| Crystal | Symmetry | Case | Theory | Remark | Result |
|---|---|---|---|---|---|
| ordered ZrS0.5Se1.5 | Cm, no. 8 | - | rVV10 | doubtful: it relaxed to a cell whose proportions differ from the given one's by over 8%; without LO-TO splitting | highest zone-center phonon frequency 240 cm-1 |
| PbLa3Te4 | Cmmm, no. 65 | - | r2SCAN | - | formation energy -1.44 eV/atom |
| B2Al5P7 | R3m | at 6 GPa | r2SCAN | - | change in volume -5.320 % |
| ordered Ni3In0.5Al0.25Ga0.25 | I4/mmm, no. 139 | (001) biaxial strain, ε = -2.4% | r2SCAN | - | computed band gap 0.00 eV |
| LuTe | P-6m2 | - | PBEsol | - | density of states within about 0.2 eV of the Fermi level 0.981 states/eV per atom; mean Fermi velocity 3.815 10⁵ m/s |
| GeP4S7 | P-3m1, no. 164 | - | HSE06 | - | computed band gap 0.53 eV |
| BeFe2Si | Fm-3m, no. 225 | same cell size and shape as CoFe2Si | PBEsol+SOC | - | net magnetic moment 0.30 μB/atom |
| Ba2PbMnO6 | P-3m1 | spins up-up-down | r2SCAN | - | computed band gap 1.95 eV |
| AuSnSb | P3m1, no. 156 | - | PBEsol+D3(BJ) | doubtful: it includes the strain energy of another functional's geometry | formation energy -0.09 eV/atom |
| MnIr2Zn | R-3m, no. 166 | - | MACE-MPA-0 (machine-learned potential) | - | formation energy -0.22 eV/atom |
| Nb6MnMg | Pm-3, no. 200 | - | PET-OMat-S (machine-learned potential) | - | formation energy 0.18 eV/atom |
| Mo2VReTe8 | Imm2, no. 44 | (010) biaxial strain, ε = -1% | evGW@r2SCAN | - | computed smallest direct gap 1.250 eV |